With HSE06, we obtain for a (110) film of Hf3SiN (about 10 Å thick (on the ordered crystal's own axes), with Ti for the outermost Hf) an average DOS within approximately ±0.2 eV of the Fermi level of 0.339 states/eV per atom, a spin polarisation in the vicinity of the Fermi level of -1.60 % and a maximum site-projected spin moment of 0.533 μB.

With r²SCAN+rVV10, we obtain for a 2D slab of MnSnS4 [P2/m, monoclinic] (3-layer) an average DOS within approximately ±0.2 eV of the Fermi level of 0.073 states/eV per atom, a spin polarisation in the vicinity of the Fermi level of 35.91 % and a maximum site-projected spin moment of 3.278 μB.

Calculations on a (100) slab of Sc4AsTe3 [I4/mmm, tetragonal] (film thickness 5.7 Å) with HSE06 yield an average DOS within approximately ±0.2 eV of the Fermi level of 0.541 states/eV per atom.

With r²SCAN+SOC, we obtain for a (101) slab of Ti4MoN4 [I4/m, tetragonal] (film thickness 10.7 Å) an average DOS within approximately ±0.2 eV of the Fermi level of 0.525 states/eV per atom.

Calculations on a (10-10) slab of Zr6CN2 [P-31m, trigonal] (film thickness 4.9 Å) with SOGGA yield an average DOS within approximately ±0.2 eV of the Fermi level of 0.903 states/eV per atom.

Calculations on a (11-20) slab of NiCu3Al [R3m, rhombohedral] (film thickness 6.5 Å) with GGA-PBEsol yield an average DOS within approximately ±0.2 eV of the Fermi level of 0.579 states/eV per atom, a spin polarisation in the vicinity of the Fermi level of -16.32 % and a maximum site-projected spin moment of 0.335 μB.

With HSE06, we obtain for a (10-11) film of Sr4In2Ga (about 14 Å thick (on the ordered crystal's own axes), with Ba for the outermost Sr) an average DOS within approximately ±0.2 eV of the Fermi level of 0.790 states/eV per atom.

With TASK, we obtain for Pt4CuSn [C2/m] an average DOS within approximately ±0.2 eV of the Fermi level of 0.427 states/eV per atom.

With GGA-PBEsol, we obtain for a (110) slab of V3Mo2Rh [P4/mmm, tetragonal] (film thickness 8.6 Å) an average DOS within approximately ±0.2 eV of the Fermi level of 1.143 states/eV per atom.

With BEEF-vdW, we obtain for the (101) surface of Mg4HfAg5 [P4/mmm] (12.5 Å film) an average DOS within approximately ±0.2 eV of the Fermi level of 0.470 states/eV per atom.

Calculations on the (110) surface of YPd2Sn [Fm-3m] (9.5 Å film) with mBEEF yield an average DOS within approximately ±0.2 eV of the Fermi level of 0.587 states/eV per atom.

Calculations on a (101) slab of InGa2Sn [P4/nmm, tetragonal] (film thickness 8.2 Å) with r²SCAN yield an average DOS within approximately ±0.2 eV of the Fermi level of 0.473 states/eV per atom.